{"formula": "bare Cu(111) slab", "case": "reaction Hf(OtBu)4 → C16H35HfO4* + H* (by C-H scission; Hf(OtBu)4 = tetrakis(tert-butoxo)hafnium) at a full inhibitor layer of ethanol (bound by EtOH → C2H5O* + ½ H2; 4.7 per nm²), 1.48 nm² cell, gas at 10 Pa", "xc": "transition-state theory on optB88-vdW//r2SCAN+rVV10", "remark": "not checked against measurements; an unconfirmed saddle; assumes that the H is carried off; the inhibitors move aside, over an unknown barrier; with estimated vibrations", "log10(net TOF / s⁻¹) at 150 °C, without competing reactions": -12.0, "log10(net TOF / s⁻¹) at 250 °C, without competing reactions": -10.7, "log10(net TOF / s⁻¹) at 350 °C, without competing reactions": -9.9}
{"formula": "free-standing Hf₀.₅Zr₀.₅O₂ slab (parent phase: antipolar orthorhombic Pbca, orientation: (010), cation layers: 6)", "case": "indexed on a 10.0 × 5.2 × 5.1 Å cell, Hf and Zr in alternate planes, with 5 H2O taken up on each face per 51 Å² cell", "xc": "LDA on r2SCAN+rVV10 geometries", "remark": "the same calculation in r2SCAN+rVV10 missed its lab check", "surface energy σ (mean of both faces, relative to the crystal and free H2O at 0 K) [J/m2]": -0.70, "energy of adsorption on the initially bare film, per H₂O (negative when energetically favoured) [eV]": -1.668}
{"formula": "dissociation of adsorbed CH₃CH into adsorbed CH₃ and CH on the Al-terminated Al₃Ti(110) surface", "xc": "optB88-vdW//rev-vdW-DF2", "remark": "the same calculation in rev-vdW-DF2 missed its lab check", "reaction barrier measured from the adsorbed reactant [eV]": 1.32}
{"formula": "hydroxylated m-HfO₂(1̄11) with 2.3 terminal and 2.3 bridging OH groups per nm²", "case": "reaction O-H* + SiH2(NEt2)2 → O-SiH2(NEt2)* + HNEt2 (first ligand exchange), 1.31 nm² cell", "xc": "rev-vdW-DF2//r2SCAN+rVV10", "remark": "r2SCAN+rVV10 missed its lab check on barriers; a barrierless path may exist; a higher saddle may lie on the way; a lower path may exist; the reference surface relaxed to a lower form", "barrier height referenced to the adsorbed state [eV]": 0.25, "relative energy of the transition state (zero = separated reactants) [eV]": -0.78, "overall reaction barrier, maximum energy rise from any state to a subsequent state, including product desorption [eV]": 0.89}
{"formula": "polar dissociation of an isolated C₂HCl₃ molecule by electron impact to isomerized CCl₂CH⁺ and Cl⁻", "case": "parent molecule: trichloroethylene", "xc": "PBE0-D3(BJ)//ωB97X-D3(BJ)", "remark": "not checked against measurements", "reaction threshold energy from thermochemistry at 0 K [eV]": 8.96}
{"formula": "F–Nb pair (neutral atoms, isolated)", "case": "lowest electronic state found, relative to the separate atoms", "xc": "scalar-relativistic PBE0", "remark": "not checked against measurements", "energy relative to the separated atoms at R = 0.5 Å [eV]": 753.5, "energy relative to the separated atoms at R = 0.6 Å [eV]": 424.0, "energy relative to the separated atoms at R = 0.7 Å [eV]": 236.4, "energy relative to the separated atoms at R = 0.8 Å [eV]": 133.2, "energy relative to the separated atoms at R = 0.9 Å [eV]": 76.81, "energy relative to the separated atoms at R = 1 Å [eV]": 44.85}
{"formula": "HfSiO₄", "sg": "I4₁/amd", "case": "defect pair of the Si vacancy and a H interstitial defect, in its lowest form at each charge", "xc": "DD-r2SCAN", "remark": "not checked against measurements", "lowest principal value of the defect elastic dipole, q = -3, Fermi energy at the valence-band maximum (expansion positive) [eV]": 11.1, "intermediate principal value of the elastic dipole tensor (positive = expansive) for charge state -3, Fermi level at the VBM [eV]": 12.3, "largest principal elastic dipole component, q = -3, Fermi level referenced to and set at the VBM (positive sign for lattice dilation) [eV]": 20.7}
{"formula": "gaseous Ag(iPr-fmd)", "case": "iPr-fmd: N,N'-diisopropylformamidinato", "xc": "PBE0-D3(BJ)", "R(Ag-N), central atom-ligand [Å]": 2.267, "IAO charge on the central Ag [e]": 0.61, "q_Bader(Ag), central atom [e]": 0.56}